Simulation summary

Within PBE0-D3(BJ)/SMD//B3LYP-D4, the aqueous cleavage of the Si-O bond of Si(OH)2-O in the ring Si(OH)2O(Si(OH)2O)3 (a cluster model of SiO2) by HF with H3O⁺ (3 further explicit waters, etchant at 1 mol/L, its parts already together, an alternative to the lowest path found, associative path) (remark: this method missed its lab check) is found to have a free energy of activation ΔG_act (25 °C, max. rise from reactants or any prior minimum) of 46.7 kJ mol⁻¹.
Within LC-ωPBE-D3(BJ)/SMD//B3LYP-D4, HCl attack on a GeH2(OH)-TeGeH3 cluster representing GeTe with Ge–Te bond rupture in aqueous medium (3 further explicit waters, etchant at 1 mol/L, its parts already together, direct path with no adduct) (remark: this method missed its lab check) is found to have a free energy of activation ΔG_act (25 °C, max. rise from reactants or any prior minimum) of 57.5 kJ mol⁻¹ and a log10(k_Eyring/s⁻¹) per bond at 25 °C with 1 mol/L pre-associated etchant of 2.7.